Calculations on the H$_\text{i}$–Sn$_\text{Ge}$ pair in diamond-cubic germanium with r2SCAN yield a binding energy (positive if they attract) (Sn_Ge(0) + H_i(+1) → Sn_Ge–H_i(+1)) of -0.04 eV and a binding energy (positive if they attract) (Sn_Ge(0) + H_i(-1) → Sn_Ge–H_i(-1)) of 0.05 eV. With r2SCAN, we obtain for the O$_\text{i}$–Si$_\text{N}$ pair in β-silicon nitride (remark: Si_N–O_i(+1) can rearrange into a lower defect; the host may rearrange around Si_N–O_i(+1); Si_N–O_i can rearrange into a lower defect) a binding energy (positive if they attract) (Si_N(+1) + O_i(0) → Si_N–O_i(+1)) of 3.01 eV.